Computed values

TaTi3Co12 (space group Immm, no. 71) by PBEsol → N(E) within ~0.4 eV of EF 1.282 states/eV per atom, spin polarization near EF -40.27 %, Hill-averaged shear modulus GH 88.00 GPa, VRH Young's modulus 232.2 GPa, highest zone-center phonon frequency of the computed cell 283.8 1/cm, maximum site-projected spin moment 1.212 Bohr magnetons
Mn2FeSi (space group I4/mmm, no. 139) by optPBE-vdW (remark: doubtful) → N(E) within ~0.4 eV of EF 0.847 states/eV per atom, spin polarization near EF 71.42 %, maximum site-projected spin moment 2.783 Bohr magnetons
Zr6C2N (space group P-31m), Hf substituting for Zr, 1 in 18 by rev-vdW-DF2 (remark: doubtful: the cells may differ in a second way, such as a distortion that only some of them made, so their differences needn't come from the stated change) → N(E) within ~0.4 eV of EF 0.819 states/eV per atom
Ca3Ag4Al7 (space group P-1, no. 2), v_Ag[0] center (9-fold site), periodic cell with 28 atoms by HSE03 → N(E) within ~0.4 eV of EF 0.322 states/eV per atom
MnRhCoGa (space group F-43m), Fe substituting for Mn, 1 in 8 by PBEsol → N(E) within ~0.4 eV of EF 0.571 states/eV per atom, spin polarization near EF 60.12 %, net spin magnetization integrated over the cell 33.64 Bohr magnetons, maximum site-projected spin moment 3.100 Bohr magnetons
Y6Se2S3 (space group P-1, no. 2) by r²SCAN → N(E) within ~0.4 eV of EF 0.573 states/eV per atom
hexagonal FeGe (space group P6/mmm) by PBEsol+SOC → N(E) within ~0.4 eV of EF 0.874 states/eV per atom, maximum site-projected spin moment 1.337 Bohr magnetons, maximum magnitude of the site-projected orbital moment 0.044 Bohr magnetons; vs experimental value: ordered moment = 1.67 μB (hexagonal, for Fe, 4.2 K)
WPO5 (space group C2/c), S substituting for O (site 1 of 3), 1 in 20 by r²SCAN+D3(BJ)-ATM → N(E) within ~0.4 eV of EF 0.313 states/eV per atom
NiCuSn2 (space group Pmma, no. 51), Zn_Ni center, 1/8 substitution by LDA → N(E) within ~0.4 eV of EF 0.469 states/eV per atom
MoN (space group P63/mmc), Ta substituting for Mo (site 2 of 2), 1 in 16 by N12 → N(E) within ~0.4 eV of EF 0.407 states/eV per atom
Au3Sb2 (space group Ibam, no. 72) by HSE06 → N(E) within ~0.4 eV of EF 0.343 states/eV per atom
Ba2PdAg3Bi4 (space group P-4m2, no. 115), Mg_Ag center (4-fold site), 8.33% Mg-doped by PBEsol (remark: doubtful) → N(E) within ~0.4 eV of EF 0.408 states/eV per atom
Ru5Ni (space group R32), Cu substituting for Ni, 1 in 4 by PBEsol → N(E) within ~0.4 eV of EF 0.964 states/eV per atom
Cs2NbBr2I4 (space group I4/mmm, no. 139), Bi_Nb center, 1/4 substitution by r²SCAN → N(E) within ~0.4 eV of EF 0.594 states/eV per atom
Sr2Zn4Ga3Ge (space group C222, no. 21), Ga_Zn[0] center (site 3 of 3), periodic cell with 30 atoms by r²SCAN → N(E) within ~0.4 eV of EF 0.320 states/eV per atom
Ti6Pt7Al16 (space group Fm-3m) by optB86b-vdW → N(E) within ~0.4 eV of EF 0.340 states/eV per atom
TiMo3N4 (space group P3m1), C substituting for N (site 1 of 8), 12.5% C by MS-B86bl → N(E) within ~0.4 eV of EF 0.386 states/eV per atom
NbIn (space group I4/mmm, no. 139) by HSE06 (remark: doubtful: the cell's symmetry or starting geometry may have kept it from a lower structure) → N(E) within ~0.4 eV of EF 0.510 states/eV per atom
Y4SbBi3 (space group P2/c), Se substituting for Bi (site 3 of 3), 1 in 12 by MS0 (remark: doubtful) → N(E) within ~0.4 eV of EF 0.177 states/eV per atom
A15 Mo3Si (space group Pm-3n, no. 223), Li_Si center, 1/8 substitution by HSE12 → N(E) within ~0.4 eV of EF 0.346 states/eV per atom
ordered Hf0.25Zr0.125Ti0.625N (space group R3m, no. 160), C_N center (site 2 of 8), 4.17% C-doped by PBEsol → N(E) within ~0.4 eV of EF 0.368 states/eV per atom
Ba5SbP2 (space group Fmmm), neutral Ba vacancy (4-fold site), 32-atom cell by vdW-DF-cx → N(E) within ~0.4 eV of EF 0.351 states/eV per atom
CrRhNi2 (space group P4/mmm, no. 123), vanadium on the chromium site, 1/8 substitution by r²SCAN (remark: doubtful) → N(E) within ~0.4 eV of EF 1.025 states/eV per atom, spin polarization near EF 70.11 %, net spin magnetization integrated over the cell 9.615 Bohr magnetons, maximum site-projected spin moment 2.792 Bohr magnetons
Sc3Rh2In3 (space group P-62m, no. 189) by HSE06 → N(E) within ~0.4 eV of EF 0.487 states/eV per atom
NbAl5 (space group C2/c), W substituting for Nb, 1 in 6 by PBEsol (remark: doubtful: the average over energy may be far from the value at the Fermi level itself, and can even change the other way) → N(E) within ~0.4 eV of EF 0.262 states/eV per atom
YNiCu (space group Pmma, no. 51), Y_Cu[0] center, periodic cell with 24 atoms by LDA → N(E) within ~0.4 eV of EF 0.701 states/eV per atom
CaYPt2 (space group Fm-3m), Au substituting for Pt, 1 in 16 by r²SCAN+SOC → N(E) within ~0.4 eV of EF 0.435 states/eV per atom
Nb4NiP (space group P4/mcc), neutral P-on-Ni antisite, 24-atom cell by PBEsol → N(E) within ~0.4 eV of EF 0.790 states/eV per atom
Hf8C4N (space group R-3m, no. 166), Si_C center (site 1 of 2), 1/8 substitution by HSEsol → N(E) within ~0.4 eV of EF 0.291 states/eV per atom
rock-salt CrN (space group Fm-3m), Pd substituting for Cr, 1 in 16 by PBEsol (remark: not the ground state) → N(E) within ~0.4 eV of EF 0.999 states/eV per atom, spin polarization near EF 47.45 %, maximum site-projected spin moment 1.871 Bohr magnetons
tetragonal YC2 (space group I4/mmm, no. 139), S_C center, 10% S-doped by HSE06 → N(E) within ~0.4 eV of EF 0.179 states/eV per atom
Hf2Ti2Al3 (space group Cmmm, no. 65), Hf_Ti[0] center, periodic cell with 28 atoms by PBEsol → N(E) within ~0.4 eV of EF 0.582 states/eV per atom